{"formula": "B2 RuAl", "sg": "Pm-3m, No. 221", "case": "-1.6% equibiaxial strain in (110)", "xc": "HISS+SOC", "density of states within about 0.2 eV of the Fermi energy [states/eV per atom]": 0.544, "Fermi velocity averaged over the Fermi surface [10⁵ m/s]": 7.096, "energy relative to the unstrained structure [meV atom⁻¹]": 9.603, "half-trace of the in-plane stress tensor (compression negative) [GPa]": -7.768}
{"formula": "rhombohedral LaH2Br", "sg": "R-3m, No. 166", "case": "[11-20], [0001] shear strain component = +1.5%", "xc": "r²SCAN+D3(BJ)", "m_e* [m_0]": 2.37}
{"formula": "orthorhombic MnFeCo20Cu2", "sg": "Amm2, No. 38", "xc": "SevenNet-0 (machine-learned potential)", "bulk modulus B [GPa]": 146}
{"formula": "In3GaPSb3", "sg": "Pm", "xc": "r2SCAN", "mass density [g cm⁻³]": 5.428, "average nearest-neighbor distance [angstrom]": 2.622, "cell parameter a [angstrom]": 6.282, "cell length b [angstrom]": 4.441, "length of lattice vector c [angstrom]": 8.887, "β angle of the conventional unit cell [°]": 90.17}